La2AuC2 (C2/c, #15); r2SCAN; Au-site V_zz: 11.6 ×10²¹ V/m²; EFG asymmetry (Au): 0.74
La2Rh3PtGa4 (P-4m2, #115); r2SCAN; Pt-site V_zz: 16.7 ×10²¹ V/m²; EFG asymmetry (Pt): 0.00
Mg3Au2Zn7 (R-3m, #166); r2SCAN; Au-site V_zz: -6.69 ×10²¹ V/m²; EFG asymmetry (Au): 0.00; Au quadrupolar coupling magnitude: 88.5 MHz; maximum gold nuclear quadrupole resonance (NQR) frequency: 44.3 MHz
YThPt6 (P4/mmm); r2SCAN; Th-site V_zz: 0.47 ×10²¹ V/m²; Th quadrupolar coupling magnitude: 35.4 MHz; maximum thorium nuclear quadrupole resonance (NQR) frequency: 10.6 MHz
Cs3RbAu2As2 (Pm); r2SCAN+rVV10; Au-site V_zz: -53.5 ×10²¹ V/m²; EFG asymmetry (Au): 0.03
OsBr6F2 (P2_1/c, #14); r2SCAN+rVV10; Os-site V_zz: 7.16 ×10²¹ V/m²; EFG asymmetry (Os): 0.73; Os quadrupolar coupling magnitude: 149 MHz; maximum osmium nuclear quadrupole resonance (NQR) frequency: 80.8 MHz
Mg2InIrO6 (R3, #146); r2SCAN; Ir-site V_zz: 26.2 ×10²¹ V/m²; EFG asymmetry (Ir): 0.14
Pt4Sn12Bi (Im-3, #204); r2SCAN; Pt-site V_zz: 5.00 ×10²¹ V/m²; EFG asymmetry (Pt): 0.00
Sr4Pd3Pt (Pmm2); r2SCAN; Pt-site V_zz: 17.1 ×10²¹ V/m²; EFG asymmetry (Pt): 0.64
Sr2PtAu3Ga4 (P-4m2, #115); r2SCAN; Pt-site V_zz: 10.7 ×10²¹ V/m²; EFG asymmetry (Pt): 0.00
Sc4Ir2PtZn (R-3m, #166); r2SCAN; Ir-site V_zz: -0.25 ×10²¹ V/m²; EFG asymmetry (Ir): 0.00; Ir quadrupolar coupling magnitude: 4.85 MHz; maximum iridium nuclear quadrupole resonance (NQR) frequency: 2.43 MHz; Pt-site V_zz: -0.18 ×10²¹ V/m²; EFG asymmetry (Pt): 0.00
HgPdTeO6 (P-31c, #163); r2SCAN; Hg-site V_zz: -6.79 ×10²¹ V/m²; EFG asymmetry (Hg): 0.00; Hg quadrupolar coupling magnitude: 63.5 MHz; maximum mercury nuclear quadrupole resonance (NQR) frequency: 31.8 MHz